Calculated properties

Task: estimate the GGA-PBEsol result for ordered Ta$_{0.5}$Nb$_{0.5}$C (#123).
Answer: DOS within ~0.4 eV of E$_F$ 0.335 states/eV per atom

Task: estimate the HSE06@PBE result for SnO2 (P6222).
Answer: calculated smallest direct gap 3.544 eV
Experimentally, SnO2 (P42/mnm) has a band gap of 3.5 eV (n-type electrode).

Q: What does PET-OMat-S (machine-learned potential) give for Ru5Si3 (P63/mcm)?
A: The enthalpy of formation is -0.4 eV atom⁻¹.

Q: What does SevenNet-0 (machine-learned potential) give for Ta$_4$CN (#157)?
A: The Voigt–Reuss–Hill shear modulus is 75.88 GPa, the Hill-averaged Young's modulus is 208.7 GPa, the C$_{11}$ is 376.3 GPa, the C$_{12}$ is 228.0 GPa, the C$_{13}$ is 230.6 GPa and the C$_{33}$ is 372.0 GPa.

Q: What does GGA-PBE give for RhCo$_2$ (#164) (remark: without LO-TO splitting)?
A: The highest Γ-point phonon frequency is 272 1/cm.

Task: estimate the GGA-PBEsol result for TiW$_3$Si$_8$ (#71).
Answer: calculated band-gap energy 0.0 eV

Task: estimate the GGA-PBE result for La3Ge2N3O4 (Immm).
Answer: hole eff. mass (directional harmonic avg.) 1.326 m_e

Q: What does GGA-PBEsol give for CdSiO$_3$ (#44) (on the lattice of ZnSiO3)?
A: The hole eff. mass (directional harmonic avg.) is 0.890 m_e.

Task: estimate the SCAN result for ZrTiO4 (Pc) (remark: doubtful: it includes the strain energy of another functional's geometry).
Answer: enthalpy of formation -3.6 eV atom⁻¹
In the lab, ZrTiO4 (Pbcn) shows a formation enthalpy of -2024.1 kJ/mol (298 K).

Q: What does GGA-PBEsol give for Sr$_3$Zr$_2$TiO$_9$ (#65)?
A: The V/N is 13 Å³ per atom.

Task: estimate the GGA-PBEsol result for Sr$_2$MnFeO$_6$ (#123) (+0.75% biaxial strain in the (001) plane).
Answer: net magnetization 0.7 μB per atom

Task: estimate the GGA-PBEsol result for ZrNb$_2$MoN$_4$ (#8) (+3% biaxial strain in the (100) plane).
Answer: DOS within ~0.2 eV of E$_F$ 0.300 states/eV per atom

Q: What does GGA-PBE give for NaBa$_2$Ta$_3$O$_{10}$ (#123)?
A: The calculated smallest direct gap is 2.520 eV.

Task: estimate the GW (G₀W₀@PBE) result for rock-salt NaH.
Answer: calculated smallest direct gap 6.966 eV

Task: estimate the r2SCAN+rVV10 result for ScTaCl8 (P2) (+1% biaxial strain in the (001) plane) (remark: doubtful: it includes the strain energy of another functional's geometry).
Answer: ΔE vs. the undeformed cell 1.337 meV/atom

Q: What does GGA-PBEsol give for CuAgB$_2$H$_8$ (#156)?
A: The V/N is 9 Å³ per atom.